Sr₂Ag₂NpS₅ (C2/m) by r2SCAN -> net magnetization 0.00 μB/atom